DFT results

Ni3Pt2Ga10 (space group R-3m, No. 166) | r²SCAN | crystal density: 8.82 g cm⁻³ | energy above the lowest-energy combination of other phases: 29 meV atom⁻¹ | atomization energy per atom: 4.02 eV atom⁻¹ | density of states at the Fermi level: 0.36 per eV per atom
(321)-oriented FeCo3Al4 surface (space group Im-3m, No. 229), no spin | r²SCAN | surface energy: 3.02 J/m2
Bi4W2TeO15 (space group C2/c, No. 15) | r²SCAN+U | magnetic moment per atom: 0.00 μB per atom
CsPd10Sn2Te4 (space group P4/mmm, No. 123) | r²SCAN+rVV10 | average surface energy of the equilibrium crystal shape: 0.50 J/m2 | relative area of the most exposed facet family in the Wulff construction: 55 % | Wulff shape flatness: 3.05 | crystal elongation from the Wulff construction: 1 | particle sphericity from the Wulff construction: 0.77 | E_f of a 5 nm nanoparticle: -0.414 eV atom⁻¹
(100)-oriented Mg2InIrTeO8 surface (space group C2, No. 5) | r²SCAN | surface energy: 0.75 J/m2
ZnIn3V4O16 (space group P2/m, No. 10) | r²SCAN+U | calculated band gap: 0.00 eV
CuCd26Se26Br (space group F-43m, No. 216) | r²SCAN | average volume per atom: 28.6 Å3/atom
PrPt (space group Pnma) | r²SCAN | average volume per atom: 24.6 Å3/atom
1T-VSe2 (space group P-3m1) | r²SCAN+rVV10 | E_f: -0.85 eV atom⁻¹
GeSi2O6 (space group C2/c) | r²SCAN | crystal density: 3.82 g cm⁻³ | energy above the lowest-energy combination of other phases: 75 meV atom⁻¹ | atomization energy per atom: 5.88 eV atom⁻¹
Y6Pt7Cu (space group R-3) | r²SCAN | crystal density: 11.41 g cm⁻³ | energy above the lowest-energy combination of other phases: 56 meV atom⁻¹ | atomization energy per atom: 6.05 eV atom⁻¹ | density of states at the Fermi level: 0.52 per eV per atom
Ni4TlPb4Bi8 (space group Pm, No. 6) | r²SCAN | crystal density: 9.66 g cm⁻³ | energy above the lowest-energy combination of other phases: 34 meV atom⁻¹ | atomization energy per atom: 2.95 eV atom⁻¹ | density of states at the Fermi level: 0.36 per eV per atom
(0001)-oriented Pt2ZrAl surface (space group P63/mmc, No. 194) | PBEsol | surface energy: 2.14 J/m2
Co4VN5 (space group I-4, No. 82), neutral N vacancy (Vac_N) | r²SCAN | total magnetic moment change ΔM upon vacancy formation: 0.00 μ_B
MnIn2Ga8HfF36 (space group C2, No. 5) | r²SCAN | crystal density: 4.67 g cm⁻³ | energy above the lowest-energy combination of other phases: 37 meV atom⁻¹ | atomization energy per atom: 4.41 eV atom⁻¹
(001)-oriented OsRh31Ge16 surface (space group Pm, No. 6) | r²SCAN | r2SCAN E_ad(H2O): -0.80 eV | r2SCAN E_ad(NH3): -1.22 eV | r2SCAN adsorption energy difference (H2O minus NH3): 0.41 eV